A tungsten atom occupying a chromium lattice site in Ir2FeCr (Pmm2) (1 out of 8) was studied in SevenNet-0 (machine-learned potential), where its substitution energy equals -0.43 eV.
P substituting for O (site 1 of 3) in Ba2Hf3O8 (C2/m) (1 in 16) was studied in HSE06, where its substitution energy equals 6.47 eV.
Within MACE-MPA-0 (machine-learned potential), a sodium atom occupying a calcium lattice site (site 1 of 3) in Ca5SrO6 (C2/m) (1 out of 15) is found to have a substitution energy of 3.43 eV.
A gallium atom occupying an aluminum lattice site in MoSi2-type AlAu2 (1 out of 16) was studied in HSE06, where its substitution energy equals 0.75 eV.
Within MACE-MPA-0 (machine-learned potential), a barium atom occupying a lanthanum lattice site in Al4CuAg3La2 (C222) (1 out of 6) is found to have a substitution energy of 0.98 eV.
A niobium atom occupying a lead lattice site (6-fold site) in minium (red lead) (1 out of 12) was studied in HSE06 (remark: doubtful: it includes the strain energy of another functional's geometry), where its substitution energy equals -6.32 eV.
A sulfur atom occupying a bromine lattice site in ZrIBr2 (Cmcm) (1 out of 16) was studied in rVV10, where its substitution energy equals -0.09 eV.
Within r2SCAN, Sc substituting for Ag in PtAg3 (Pm-3m) (1 in 24) is found to have a substitution energy of -2.52 eV.
Mo substituting for Sn in chalcopyrite CdSnP2 (I-42d) (1 in 8) was studied in LDA (remark: doubtful: it includes the strain energy of another functional's geometry), where its substitution energy equals 1.46 eV.
Within r2SCAN, a nickel atom occupying a platinum lattice site in Cu3Au-type InPt3 (1 out of 24) is found to have a substitution energy of 0.44 eV.
Within r2SCAN, Si substituting for Al (site 2 of 2) in NbPt12Al3 (P4/mmm) (1 in 6) is found to have a substitution energy of 1.38 eV.
Within HSE06, a scandium atom occupying a niobium lattice site in Cu2NbZr3 (P4/mmm) (1 out of 4) (remark: doubtful: it includes the strain energy of another functional's geometry) is found to have a substitution energy of -0.33 eV.
A lutetium atom occupying a bismuth lattice site (3-fold site) in laitakarite (Bi4Se3) (R-3m) (1 out of 16) was studied in LDA (remark: doubtful: it includes the strain energy of another functional's geometry), where its substitution energy equals -0.77 eV.
Within HSE06, a gallium atom occupying a cobalt lattice site (site 2 of 2) in Al6Ni3Co2Rh (Amm2) (1 out of 4) (remark: doubtful) is found to have a substitution energy of 0.23 eV.
A copper atom occupying a platinum lattice site in Zn3Pt (Pm-3m) (1 out of 8) was studied in SevenNet-0 (machine-learned potential), where its substitution energy equals 1.13 eV.
An arsenic atom occupying a sulfur lattice site in SnHgAg2S2Te2 (C2) (1 out of 8) was studied in MACE-MPA-0 (machine-learned potential), where its substitution energy equals 0.76 eV.